crystal	system	functional	remark	result
W(110) with 7.1 × 10¹⁴ Cl atoms/cm² adsorbed onto its 0.5 ML (2×1) phase of threefold-hollow O	reaction HCl(g) → Cl(surface) + 1/2 H2(g), 1.13 nm² cell	rev-vdW-DF2//r2SCAN+rVV10	r2SCAN+rVV10 missed its lab check; a rebuilt layer, which a real surface needn't reach	avg. reaction energy, zero to current coverage -1.08 eV
GaN(10-10) with one NH2 on each top Ga and one H on each top N, after adsorption of 4.1 HCl per nm²	reaction HCl(g) → HCl(surface, split or whole), 0.99 nm² cell	RPBE//r2SCAN+rVV10	not checked against measurements	avg. reaction energy, zero to current coverage -0.99 eV; incremental reaction energy, averaged from 2.0 per nm² up to this coverage -0.86 eV
bare SrO-terminated tetragonal SrTiO3(001) after adsorption of 9.9 HCl per nm²	reaction HCl(g) → HCl(surface, split or whole), 1.21 nm² cell	HSE06//r2SCAN+rVV10	not checked against measurements; a rebuilt layer, which a real surface needn't reach	avg. reaction energy, zero to current coverage -1.64 eV; incremental reaction energy, averaged from 7.4 per nm² up to this coverage -1.06 eV
initially unpassivated ZrN(100) with hydrogen adsorbed to an areal density of 4.8 atoms/nm²	reaction 1/2 H2(g) → H(surface), 0.84 nm² cell	rev-vdW-DF2//r2SCAN+rVV10	not checked against measurements; a rebuilt layer, which a real surface needn't reach	avg. reaction energy, zero to current coverage 0.01 eV; incremental reaction energy, averaged from 2.4 per nm² up to this coverage 0.05 eV